Computed values

Q: What does r2SCAN on HSE06 geometries give for a C-site vacancy in 4H-silicon carbide (No. 186) (4H, C(k) site, q = -1, S = 1/2, approx. Cs symmetry)?
A: The total spin population on the C atoms is 0.29 electrons and the total spin population on the Si atoms is 0.71 electrons.

Task: estimate the HSE result for Cu on C's site in C (Fd-3m) (charge -2, spin 1/2, about Cs symmetry).
Answer: total spin population on the C atoms 0.60 electrons and total spin population on the Cu atoms 0.40 electrons